Simulation summary

Q: What does rev-vdW-DF2 give for NiAl(100)-Al surface carrying an atomic P adlayer (1.0 nm² cell)?
A: The φ (coverage 1.0 nm⁻²) is 4.35 eV, the q_Bader per adsorbate (average, 1.0 nm⁻²) is -1.81 e, the φ (coverage 4.0 nm⁻²) is 4.77 eV, the q_Bader per adsorbate (average, 4.0 nm⁻²) is -1.77 e, the φ (coverage 6.0 nm⁻²) is 5.07 eV and the q_Bader per adsorbate (average, 6.0 nm⁻²) is -1.75 e.

Q: What does r2SCAN+rVV10 give for initially bare Co(0001), after adsorbing 4.8 H per nm² (0.63 nm² cell) (remark: this method missed its lab check on level shifts)?
A: The E_vac − E_F is 5.00 eV and the work function shift with respect to the unmodified surface is -0.08 eV.